First-principles data

At the B3LYP-D4/C-PCM level, Si–N scission by 2 HF(aq) in the Si(CH₃)₃-NHSiH₃ cluster representing SiCN (microsolvated by 3 additional H2O, c(preassociated etchant) = 1 mol/L, associative path) (remark: this method missed its lab check; ωB97M-V's Si-N barriers are far below those from measured etch rates) shows a Gibbs energy rise at 25 °C (between the two points that set ωB97M-V's barrier) of 42.3 kJ/mol.
According to ωB97M-V/SMD//B3LYP-D4, the third intermediate in the aqueous cleavage of the Si-O bond of Si(OH)3-OAs(OH)2 (a cluster model of arsenic-doped oxide) by HF with HCl (3 further explicit waters, etchant at 1 mol/L, its parts already together, associative path; at this point: adduct) has a Si-O Wiberg bond order (bond to the leaving group) of 0.41, an intrinsic atomic orbital charge on the central Si of 1.92 e, an intrinsic atomic orbital charge on the leaving O of -0.78 e and a Si-F Wiberg bond order (new bond) of 0.52.
At the r2SCAN on HSE06 geometries level, Sn on Mg's site in MgO in Fm-3m (charge +1, spin 1/2, about Oh symmetry, nucleus: Sn with 6 O at 2.18 Å, part of the defect and with the most spin) (remark: this charge is never the stable one; the isotropic part lacks core polarization) shows an isotropic ¹¹⁹Sn hyperfine coupling a of -26083 MHz and an axial ¹¹⁹Sn hyperfine coupling b (A∥ = a + 2b) of 0.00 MHz.
According to HISS, near-interfacial nitrogen vacancy in the Si₃N₄/GaN(11̄00) system (at a depth of 3.5 Å in amorphous Si₃N₄ from interface 2, 3-fold coordinated by Si) (remark: one site in one model; a metastable level in HSE06; the defect moves or rebonds away from this site; the same calculation in HSE06 missed its lab check) has a transition level above valence band of GaN (0/-1) of 3.24 eV.
At the r2SCAN+rVV10 level, a single Bi adatom on Cu(100) (remark: this method missed its lab check on metal adatoms) shows an adsorption energy from the free atom (negative if bound) of -3.382 eV.
According to rev-vdW-DF2, Zr(MeCp)(CH3) adsorbed on Al-terminated D023-ZrAl3(110) has a shortest bond from adsorbate Zr to surface Al of 2.83 Å, a shortest bond from adsorbate C to surface Al of 2.16 Å, a longest Zr-C bond length within the adsorbate of 2.56 Å and a longest C-C bond length within the adsorbate of 1.50 Å.
At the r2SCAN+rVV10 level, a free-standing (001) slab of polar orthorhombic (Pca21) HfO₂ with 4 cation layers (polar c axis, 1 O²⁻ moved from the negative face to the positive face per 1×2 surface supercell of 52 Å²) (remark: not checked against measurements; it may have no barrier to the lower form; only metastable) shows a polar displacement in the film's middle as a share of the bulk's (along the bulk's direction) of 115 %, a polar displacement of the cations relative to the anions in the film's middle (in-plane magnitude) of 0.025 Å and a polar displacement of the cations relative to the anions in the film's middle (toward the positive face) of 0.330 Å.
At the r2SCAN+rVV10 level, the etch step (*Ge)(*Si)SiCl2 + Cl(g) → (*Ge)SiCl3 + *Si• (Cl• breaking the Si-Si back bond; once the site has reacted with 1 Cl2; Ge in place of one of the site's Si neighbours) on chlorine-passivated Si(100)-2×1 surface with one chlorine atom on each dimer atom (computational cell spanning 1.18 nm² in the surface plane) (remark: not checked against measurements; includes the strain of a crowded layer; without the halogen atom's spin-orbit coupling) shows a reaction energy (from the separated reactants to the product, at the best site found) of -2.57 eV.
According to rev-vdW-DF2//r2SCAN+rVV10, initially bare Co(0001), after adsorbing 19.0 Cl per nm² (0.63 nm² cell) (remark: a lower structure may exist; a rebuilt layer, which a real surface needn't reach; r2SCAN+rVV10 missed its lab check on level shifts) has a work function of 6.08 eV and a change in work function from the unmodified surface of 0.85 eV.
At the dielectric-dependent range-separated hybrid r2SCAN level, Zn on S's site in free-standing monolayer 2H-WS2 shows a most stable charge with Fermi level in mid gap of 0.00 e, a highest stable charge of 1 e and a lowest stable charge of -1 e.
According to HSE06 hybrid DFT, the Be(Ga)–B(Ga) center in wurtzite gallium nitride (minimum-energy configuration at every charge state) (remark: not checked against measurements) has a change in formation energy at a hydrostatic volume change of -1.5% (charge 0) of -309 meV, a change in formation energy at a hydrostatic volume change of +1.5% (charge 0) of 291 meV, a change in formation energy at -2% biaxial strain in the (001) plane (charge 0) of -802 meV, a change in formation energy at +2% biaxial strain in the (001) plane (charge 0) of 724 meV, a change in formation energy at -1% strain under uniaxial stress along [100] in the most favourable orientation (charge 0) of -135 meV and a change in formation energy at +1% strain under uniaxial stress along [100] in the most favourable orientation (charge 0) of 126 meV.
At the r2SCAN meta-GGA level, an added Cd atom in TaB2 in P6/mmm (having taken the site of one B, which it pushed off) shows a magnetic moment of Cd of 0 μB, a relaxation volume of 28.8 Å³, a shortest Cd-B distance of 2.06 Å and a shortest Cd-Ta distance of 2.62 Å.
According to CCSD(T)//ωB97X-D3(BJ), the gas-phase dissociative ionization e⁻ + SiF2(OtBu) → SiF(OtBu)⁺ + F + 2 e⁻ (remark: not checked against measurements) has a thermochemical threshold energy at 0 K of 13.64 eV.
According to DFT (PBEsol), a random distribution of aluminum vacancies in ruthenium aluminide in Pm3̄m (24% of Al sites or 11.8 defects per 100 total sites, initial magnetic moments parallel) (remark: relaxed without spin) has a mean size of an atom's magnetic moment of 0.00 μB and a largest size of an atom's magnetic moment of 0.01 μB.
According to PBEsol ΔSCF on HSE06+D3(BJ) geometries, an O atom (bonded to 2 Hf at 1.96 to 2.00 Å with an angle of 107°; 3.9 Å from the defect's centre; 0.8 Å into the amorphous HfO2 from the interface) at a Se vacancy with added 2 H (charge 0; 2.0 Å into the monolayer WSe2 from the interface) in a stack of a-HfO₂/1L-WSe₂ heterostructure (remark: atoms' shifts narrowly missed their lab check; one small model of the interface) has a core-level O 1s binding-energy shift (relative to the same atom without the defect) of 0.13 eV, an initial-state part of the O 1s shift (relative to the same atom without the defect) of 0.07 eV and a final-state (screening) part of the O 1s shift (relative to the same atom without the defect) of 0.06 eV.
At the HSE06 on r2SCAN geometries level, an O atom (bonded to 3 In and 1 Zn; 2.63 Å from the defect) at an O vacancy holding one H (charge -1; as H on metal; the missing O was bonded to 4 In; nearest metals In at 1.9 Å, In at 2.1 Å, In at 2.4 Å, In at 2.9 Å and Ga at 3.5 Å) in amorphous indium gallium zinc oxide with an atomic ratio of In:Ga:Zn = 3:2:1 (remark: such values missed their lab check; a learned potential made the glass; it may ionize in a larger cell; metals trap two of the electrons, and in HSE06 such forms are almost never as stable as charge +1) shows a quadrupole coupling C_Q of ¹⁷O of 3.97 MHz.
At the r2SCAN+rVV10 level, an isolated In adatom at a close-packed step edge of Pt(100) (remark: the program warned about an electronic state) shows an energy at the step's foot relative to the terrace of -0.255 eV.
At the optB88-vdW//rev-vdW-DF2 level, the step CH₃CH₂I* → CH₂CH₂I* + H* on hfac-precovered Ru(0001) (1.3 hfac/nm²) (1.59 nm² cell, hfac: hexafluoroacetylacetonate) (remark: the same calculation in rev-vdW-DF2 missed its lab check on clean surfaces' barriers; a reactant or product has no intact minimum; further bonds break past the saddle) shows an activation barrier from the adsorbed reactant of 0.25 eV.
According to r2SCAN on PBEsol geometries, randomly distributed Ni_Mo substitutional defects in molybdenum in Im3̄m (3.0 for every 100 atomic sites of the perfect crystal) has a density of states at the Fermi level of 0.59 states/(eV atom).
According to r2SCAN+rVV10, the band of the Al-O stretch of OH bonded to two Al (3 modes per cell) at the reacting site after the step O-H* + HfCl4 → O-HfCl3* + HCl on OH-terminated α-Al₂O₃(0001) with 15.3 bridging OH nm⁻² (cell covering 1.4 square nanometres) (remark: the product may have lower forms) has a mean length of the stretching bonds of 1.800 Å and a Cartesian force constant between the bond's two atoms (along the bond) of 11.9 eV/Å².
According to HSE06 ΔSCF, a Si atom (bonded to 3 Si at 2.28 to 2.33 Å; 2.7 Å from the defect's centre; 2.2 Å into the Si from the interface) at C on Si's site with added H (charge -1; 3.8 Å into the Si from the interface) in a stack of Si(001) with an overlayer of SiO₂ (remark: atoms' shifts narrowly missed their lab check; one small model of the interface; the frozen core made Si's shifts 12% too large in test molecules) has a core-level Si 2p binding-energy shift (relative to the same atom without the defect) of -1.71 eV.
According to r2SCAN+rVV10, a bilayer of BiTeCl (Te-Bi-Cl from the bottom) with its upper layer shifted 5/12 of the cell's long diagonal from AbC CbA stacking (sites lettered from the bottom, anions in capitals, AbC AcB is at 1/3) (remark: not checked against measurements) has an energy relative to AbC AcB stacking of 10.30 meV per unit cell, an interlayer spacing between the facing atomic planes of 3.171 Å and an electrostatic potential step (vacuum above minus below) of -1926.6 mV.
At the PBEsol at r2SCAN's lattice level, the Nᵢ–N(C) center in 4H-silicon carbide in P6₃mc (4H polytype, charge +1, Cs symmetry, local vibrational mode: the highest of 5, mainly a stretch of C-N) shows a harmonic wavenumber of 1302 cm-1.
At the ωB97M-V//r2SCAN+rVV10 level, the etch reaction SnF4(s) + NH3(g) → SnF3(NH2)(g) + HF(g) of SnF₄ in its bulk form in I4/mmm (remark: only r2SCAN+rVV10 has a lab check's verdict) shows an overall reaction energy per atom removed of 2.22 eV.